r2SCAN+rVV10 predicts that the etch step (*O)3Si(CH3) + HF(g) + HF(g) → (*O)2SiF(CH3) + *OH + HF(g) (HF breaking the Si-O back bond, with a second HF as the proton's relay) on amorphous SiO₂ surface bearing 4.1 Si-CH₃ groups per square nanometer (Si center with bond distances of 1.62, 1.64 and 1.67 Å to O and 1.85 Å to C before reaction, 1.62 Å bond cleaved, 1.45 nm² simulation cell) (remark: one patch of a glass that a learned potential made; one site of one small amorphous model) has a vacuum-aligned HOMO level of the starting slab of -7.25 eV and a slab LUMO energy vs. vacuum before the reaction step of -1.11 eV.